With HSE06, we obtain for V_O with NH added, near the amorphous Al₂O₃/amorphous InGaZnO₄ interface (1.5 Å into the amorphous InGaZnO4 from interface 1) (remark: one site in one model; the carrier is trapped on other atoms nearby; not checked against measurements) a NH-radical binding energy (bound if >0), q = +1 before and after binding of 3.09 eV and a NH-radical binding energy (bound if >0), q = 0 before and after binding of 4.58 eV. With HSE06, we obtain for the oxygen vacancy after NH addition in the near-interface region of an all-amorphous SiO₂-on-InGaZnO₄ stack (model #2) (1.7 Å into the amorphous SiO2 from interface 1) (remark: one site in one model; not checked against measurements) a NH-radical binding energy (bound if >0), q = 0 before and after binding of 6.85 eV and an energy gained on binding a free NH radical with the Fermi level at the bottom of the amorphous InGaZnO₄ conduction band of 6.85 eV. With HSE06, we obtain for V_O with NH added, near the amorphous Al₂O₃/amorphous InGaZn₄O₇ interface (0.2 Å into the amorphous Al2O3 from interface 1) (remark: one site in one model; a nearby site is lower; a lower state of another sort isn't counted; a lower structure may be missing; not checked against measurements) an E_b(NH) (free-radical reference, E_F at mid-gap of a-InGaZn₄O₇, positive if bound) of 2.60 eV and an energy gained on binding a free NH radical with the Fermi level at the bottom of the amorphous InGaZn₄O₇ conduction band of 5.08 eV. With HSE06, we obtain for V_O with NH added, near the amorphous HfO₂/amorphous In₂O₃ interface (2.4 Å into the amorphous In2O3 from interface 1) (remark: one site in one model; a lower structure may be missing; the passivant doesn't stay bonded at the defect; includes a wider rearrangement of the stack; its depth differs with its charge; not checked against measurements) a NH-radical binding energy (bound if >0), q = +2 before and after binding of 1.49 eV. Calculations on an O vacancy with added NH near the interface of Si4O5N2 on Si(001) (0.3 Å into the amorphous Si4O5N2 from interface 1) with r²SCAN (remark: one site in one model; not checked against measurements) yield a NH-radical binding energy (bound if >0), q = 0 before and after binding of 5.65 eV, a binding energy (positive if bound) relative to a free NH radical (Fermi level at the VBM of Si) of 5.65 eV, a binding energy (positive if bound) relative to a free NH radical (Fermi level at mid-gap of Si) of 5.65 eV and a binding energy (positive if bound) relative to a free NH radical (Fermi level at the CBM of Si) of 5.65 eV. Calculations on V_O with NH added, near the amorphous HfO₂/amorphous InGaZn₄O₇ interface (0.6 Å into the amorphous InGaZn4O7 from interface 1) with r²SCAN (remark: one site in one model; a nearby site is lower; a lower state of another sort isn't counted; includes a wider rearrangement of the stack; a lower structure may be missing; not checked against measurements) yield an E_b(NH) (free-radical reference, E_F at mid-gap of a-InGaZn₄O₇, positive if bound) of 2.92 eV and an energy gained on binding a free NH radical with the Fermi level at the bottom of the amorphous InGaZn₄O₇ conduction band of 4.24 eV. Calculations on an O vacancy with added NH near the interface of amorphous HfO2 on amorphous InGa3Zn2O8 (0.2 Å into the amorphous HfO2 from interface 1) with r²SCAN (remark: one site in one model; includes a wider rearrangement of the stack; a lower structure may be missing; the passivant doesn't stay bonded at the defect; not checked against measurements) yield a NH-radical binding energy (bound if >0), q = +2 before and after binding of 2.20 eV, a NH binding energy referenced to the free radical (E_F at the valence band edge E_V of amorphous InGa₃Zn₂O₈, positive if favorable) of 5.91 eV, an E_b(NH) (free-radical reference, E_F at mid-gap of a-InGa₃Zn₂O₈, positive if bound) of 4.20 eV and an energy gained on binding a free NH radical with the Fermi level at the bottom of the amorphous InGa₃Zn₂O₈ conduction band of 2.49 eV.